Simulation summary

crystal & method & remark & calculated band-gap energy of the gate insulator [eV] \\
\hline
a-Sn0.6Si0.4O2/GaN interface & dielectric-dependent PBE0 & a learned potential made the glass & 4.785 \\
a-Sr0.8Si0.2O1.2/Si interface & dielectric-dependent PBE0 & a learned potential made the glass; this method failed its lab check & 5.088 \\